{"compound": "ZrRhIr2Au2", "space_group": "C2/m", "method": "DFT (LDA)", "net magnetic moment [μB/atom]": 0.0}
{"compound": "NbWB", "space_group": "Fmmm", "system": "(111) facet", "method": "DFT-r2SCAN", "work function [eV]": 3.6}
{"compound": "Mn(H2PO4)2", "space_group": "C2/c", "system": "scheme: MBD-FI, parts: layers", "method": "HSE06 without dispersion (on r²SCAN+U+rVV10's structures)", "exfoliation energy in HSE06 without a dispersion term [meV/Å²]": -1.5}
{"compound": "Y2Co2BeSi", "space_group": "C2/m", "method": "DFT-r2SCAN", "shear modulus [GPa]": 58, "Young's modulus [GPa]": 147}
{"compound": "Na2ZnTiO4", "space_group": "Pc", "method": "DFT-HSE06", "calculated least direct gap [eV]": 5.40}
{"compound": "CdIn2GeN4", "space_group": "I-4", "method": "r²SCAN+rVV10", "shear modulus [GPa]": 62, "Young's modulus [GPa]": 164}
{"compound": "ordered MgSe0.75S0.25", "space_group": "Pm-3m", "method": "r²SCAN+rVV10", "volume [Å³/atom]": 20}
{"compound": "wurtzite AlAs", "space_group": "P63mc", "system": "(10-10) surface", "method": "DFT-r2SCAN", "surface energy [J/m2]": 0.8}
{"compound": "CdInGaGeN4", "space_group": "I-4", "method": "DFT-r2SCAN", "net magnetic moment [μB/atom]": 0.0}
{"compound": "Ba2Cu5Si2", "space_group": "Cmcm", "method": "DFT-r2SCAN", "bulk modulus [GPa]": 61}
{"compound": "BaGa2Te2Se2", "space_group": "Cccm", "method": "DFT-HSE06", "calculated least direct gap [eV]": 1.92}
{"compound": "CrHf2N4", "space_group": "Fd-3m", "method": "DFT-r2SCAN", "volume [Å³/atom]": 12}
{"compound": "B3AsP2", "space_group": "Cc", "method": "r²SCAN+rVV10", "density [g/cm³]": 3.83, "energy above competing phases [meV/atom]": 9, "cohesive energy [eV/atom]": 5.21}
{"compound": "ThNF", "space_group": "R-3m", "system": "(0001) facet", "method": "r²SCAN+rVV10", "surface energy [J/m2]": 0.6}
{"compound": "LaNiSi2", "space_group": "Cmcm", "system": "(101) surface, no spin", "method": "DFT-r2SCAN", "work function [eV]": 3.7}
{"compound": "Ba2Y2O5", "space_group": "Pbam", "method": "DFT-r2SCAN", "formation energy [eV/atom]": -3.4}